Simulation summary

[DFT (r2SCAN)] CdSnAs2 (P-4m2): atomic volume = 28 A^3/atom
[DFT (r2SCAN)] SnInPd₂Sr (#129): atomic volume = 23 A^3/atom
[MACE-MPA-0 (machine-learned potential)] Y₂Sc₂CSn₂ (#139): atomic volume = 23 A^3/atom
[r²SCAN+D3(BJ)] ScSe2 (P-1): atomic volume = 25 A^3/atom
[DFT (PBEsol)] Cu₂AgSr (#160): atomic volume = 21 A^3/atom
[DFT (PBEsol)] MnHg₂MgTe₄ (#115): atomic volume = 33 A^3/atom
[DFT (r2SCAN)] In6NP4As (R3): atomic volume = 24 A^3/atom
[EAM (force field)] W₅Ta (#12): atomic volume = 16 A^3/atom
[hybrid DFT (HSE06)] Hg₂Cs₂Br₂ICl₃ (#6) (remark: doubtful: it relaxed to a cell whose proportions differ from the given one's by over 8%): atomic volume = 45 A^3/atom
[DFT (PBEsol)] InAl₂GaMg₂O₈ (#8): atomic volume = 10 A^3/atom
[PET-OMat-S (machine-learned potential)] La5As4S (I4/mmm): atomic volume = 29 A^3/atom
[DFT (PBEsol)] TaTi₅ (#10) (remark: doubtful: it relaxed to a cell whose proportions differ from the given one's by over 8%): atomic volume = 17 A^3/atom